First-principles data

According to LAK on r2SCAN geometries, the 36 In atoms in amorphous In-Zn oxide (In:Zn = 1:1) (defect-free, quenched sample 5) (remark: such values missed their lab check, which had only other elements; a learned potential made the glass) has an average magnitude of the ¹¹⁵In quadrupole coupling constant C_Q over all In atoms of 177 MHz, a site-averaged magnitude of the ¹¹⁵In NMR quadrupolar coupling C_Q (16 sites with 5 O in the first coordination shell) of 198 MHz and a site-averaged magnitude of the ¹¹⁵In NMR quadrupolar coupling C_Q (19 sites with 6 O in the first coordination shell) of 157 MHz. According to LAK on r2SCAN geometries, the 40 In atoms in amorphous In-Ga-Zn-O (In:Ga:Zn = 5:1:3) (no defects, quench #5) (remark: such values missed their lab check, which had only other elements; a learned potential made the glass) has an average magnitude of the ¹¹⁵In quadrupole coupling constant C_Q over all In atoms of 204 MHz, a site-averaged magnitude of the ¹¹⁵In NMR quadrupolar coupling C_Q (19 sites with 5 O in the first coordination shell) of 239 MHz and a site-averaged magnitude of the ¹¹⁵In NMR quadrupolar coupling C_Q (19 sites with 6 O in the first coordination shell) of 173 MHz. At the r2SCAN with semicore states level, the 12 In atoms in amorphous In-Ga-Zn-O (In:Ga:Zn = 1:4:1) (no defects, quench #6) (remark: such values missed their lab check, which had only other elements; a learned potential made the glass) shows an average magnitude of the ¹¹⁵In quadrupole coupling constant C_Q over all In atoms of 200 MHz, a site-averaged magnitude of the ¹¹⁵In NMR quadrupolar coupling C_Q (6 sites with 5 O in the first coordination shell) of 210 MHz and a site-averaged magnitude of the ¹¹⁵In NMR quadrupolar coupling C_Q (4 sites with 6 O in the first coordination shell) of 183 MHz.